the third transition state in the aqueous cleavage of the Zr-O bond of Zr(OH)3-OZr(OH)3 (a cluster model of ZrO2) by H3PO4, no further explicit waters, etchant at 1 mol/L, a path on which the metal first binds the new group; at this point: H transfer | ωB97M-V/SMD//B3LYP-D4 | Zr-O Wiberg bond order (bond to the leaving group) 0.54 | intrinsic atomic orbital charge on the central Zr 1.83 e | intrinsic atomic orbital charge on the leaving O -0.82 e